{"compound": "Sc2In3AlN6", "space_group": "Amm2, no. 38", "system": "under uniaxial strain of +3% in the [010] direction", "method": "GGA-PBEsol", "longest In bond length in the first coordination shell [Å]": 2.431, "avg. transverse strain ε_T [%]": -0.796}
{"compound": "InGaAl3P5", "space_group": "Imm2", "system": "-2.4% biaxial strain in the (010) plane", "method": "GGA-PBEsol", "longest In bond length in the first coordination shell [Å]": 2.491, "strain perpendicular to the (010) plane [%]": 1.731}
{"compound": "Au3In", "space_group": "Pmmn, no. 59", "method": "GGA-PBEsol", "longest In bond length in the first coordination shell [Å]": 2.982}
{"compound": "InAlPSb", "space_group": "Pmm2", "method": "r²SCAN", "longest In bond length in the first coordination shell [Å]": 2.769}
{"compound": "In2Ga3AlP6", "space_group": "Cm, no. 8", "system": "under uniaxial strain of -1.5% in the [010] direction", "method": "GGA-PBEsol", "longest In bond length in the first coordination shell [Å]": 2.539, "avg. transverse strain ε_T [%]": 0.363}
{"compound": "Ga3InO6", "space_group": "Cm", "system": "at 2.5 GPa", "method": "GGA-PBE", "longest In bond length in the first coordination shell [Å]": 2.205, "relative change in volume ΔV/V_0 [%]": -1.708}
{"compound": "InGa5Se4S2", "space_group": "Cm", "system": "+3.6% biaxial strain in the (100) plane", "method": "PBE+D3(BJ)", "longest In bond length in the first coordination shell [Å]": 2.639, "strain perpendicular to the (100) plane [%]": -4.656}
{"compound": "ordered In0.75Al0.25N", "space_group": "Pm, no. 6", "system": "under uniaxial strain of -0.75% in the [010] direction", "method": "GGA-PBE", "longest In bond length in the first coordination shell [Å]": 2.240, "avg. transverse strain ε_T [%]": 0.206}
{"compound": "In2AlN3", "space_group": "Cmc21", "system": "-1% uniaxial strain along [010]", "method": "GGA-PBEsol", "longest In bond length in the first coordination shell [Å]": 2.163, "avg. transverse strain ε_T [%]": 0.299}
{"compound": "In3AlP3As", "space_group": "Aem2", "system": "+0.5% uniaxial strain along [010]", "method": "GGA-PBEsol", "longest In bond length in the first coordination shell [Å]": 2.621, "avg. transverse strain ε_T [%]": -0.140}
{"compound": "InI3", "space_group": "P21/c", "system": "-3% biaxial strain in the (001) plane", "method": "r2SCAN+D3(BJ)", "longest In bond length in the first coordination shell [Å]": 2.858, "strain perpendicular to the (001) plane [%]": 3.026}
{"compound": "AuAg2CuIn12", "space_group": "Pmm2, no. 25", "method": "r²SCAN", "longest In bond length in the first coordination shell [Å]": 3.344}
{"compound": "ordered In0.5Ga0.5N", "space_group": "Cm, no. 8", "system": "under uniaxial strain of -1.5% in the [100] direction", "method": "GGA-PBE", "longest In bond length in the first coordination shell [Å]": 2.202, "avg. transverse strain ε_T [%]": 0.406}
{"compound": "In2GaBi3", "space_group": "C222", "system": "-1.6% biaxial strain in the (100) plane", "method": "GGA-PBEsol", "longest In bond length in the first coordination shell [Å]": 3.767, "strain perpendicular to the (100) plane [%]": 1.673}
{"compound": "ordered In2S2.5Se0.5", "space_group": "C2, no. 5", "system": "under uniaxial strain of -0.5% in the [100] direction", "method": "DFT-LDA", "longest In bond length in the first coordination shell [Å]": 2.746, "avg. transverse strain ε_T [%]": 0.186}
{"compound": "InGaSe2", "space_group": "I222", "system": "+2% biaxial strain in the (001) plane", "method": "GGA-PBE", "longest In bond length in the first coordination shell [Å]": 3.521, "strain perpendicular to the (001) plane [%]": -1.500}
{"compound": "Sr2InSbN4", "space_group": "C2/m", "system": "-0.75% biaxial strain in the (001) plane", "method": "GGA-PBE", "longest In bond length in the first coordination shell [Å]": 2.407, "strain perpendicular to the (001) plane [%]": 0.581}
{"compound": "In8SeSTe6", "space_group": "Cmm2", "system": "at 3 GPa", "method": "GGA-PBE", "longest In bond length in the first coordination shell [Å]": 3.511, "relative change in volume ΔV/V_0 [%]": -12.21}
{"compound": "ordered Y3In0.5Ga0.5N4", "space_group": "C2/m, no. 12", "system": "under uniaxial strain of +0.8% in the [010] direction", "method": "DFT-LDA", "longest In bond length in the first coordination shell [Å]": 2.350, "avg. transverse strain ε_T [%]": -0.222}
{"compound": "Ag5CuIn2", "space_group": "Pmm2", "system": "+1% uniaxial strain along [010]", "method": "GGA-PBE", "longest In bond length in the first coordination shell [Å]": 3.023, "avg. transverse strain ε_T [%]": -0.371}
{"compound": "Sc2InGaO6", "space_group": "Cm", "system": "+1.5% uniaxial strain along [010]", "method": "GGA-PBE", "longest In bond length in the first coordination shell [Å]": 2.306, "avg. transverse strain ε_T [%]": 0.045}
{"compound": "In3AlNSb3", "space_group": "Pmm2, no. 25", "system": "biaxial ε_∥ = -1%, (001) plane", "method": "GGA-PBE", "longest In bond length in the first coordination shell [Å]": 2.825, "strain perpendicular to the (001) plane [%]": 1.262}
{"compound": "In6P5As", "space_group": "C222", "method": "r²SCAN", "longest In bond length in the first coordination shell [Å]": 2.622}
{"compound": "InGa2As3", "space_group": "Imm2", "system": "+4.5% uniaxial strain along [001]", "method": "GGA-PBE", "longest In bond length in the first coordination shell [Å]": 2.692, "avg. transverse strain ε_T [%]": -1.295}
{"compound": "ordered In0.25Ga0.25Al0.5Sb", "space_group": "Cm, no. 8", "system": "under uniaxial strain of +1% in the [001] direction", "method": "GGA-PBEsol", "longest In bond length in the first coordination shell [Å]": 2.812, "avg. transverse strain ε_T [%]": -0.270}
{"compound": "InLiO", "space_group": "C2/m, no. 12", "system": "pressurized to 8 GPa", "method": "r²SCAN", "longest In bond length in the first coordination shell [Å]": 2.732, "relative change in volume ΔV/V_0 [%]": -10.85}
{"compound": "In5Al2N7", "space_group": "C2, no. 5", "system": "biaxial ε_∥ = +0.8%, (001) plane", "method": "GGA-PBEsol", "longest In bond length in the first coordination shell [Å]": 2.185, "strain perpendicular to the (001) plane [%]": -0.831}
{"compound": "ordered In0.5Al0.5Sb", "space_group": "Pmn2_1, no. 31", "system": "biaxial ε_∥ = -0.75%, (100) plane", "method": "GGA-PBEsol", "longest In bond length in the first coordination shell [Å]": 2.810, "strain perpendicular to the (100) plane [%]": 0.564}
{"compound": "ordered In0.5Ga0.5Te", "space_group": "I222, no. 23", "system": "biaxial ε_∥ = +2.4%, (001) plane", "method": "GGA-PBEsol", "longest In bond length in the first coordination shell [Å]": 3.541, "strain perpendicular to the (001) plane [%]": -1.787}
{"compound": "In2VPO8", "space_group": "Amm2, no. 38", "method": "r²SCAN", "longest In bond length in the first coordination shell [Å]": 2.255}
{"compound": "InCuO", "space_group": "Aem2, no. 39", "system": "under uniaxial strain of -1% in the [100] direction", "method": "GGA-PBE", "longest In bond length in the first coordination shell [Å]": 2.588, "avg. transverse strain ε_T [%]": 0.497}
{"compound": "InGaAsSb", "space_group": "Pmm2", "system": "-2.25% uniaxial strain along [010]", "method": "GGA-PBEsol", "longest In bond length in the first coordination shell [Å]": 2.773, "avg. transverse strain ε_T [%]": 0.586}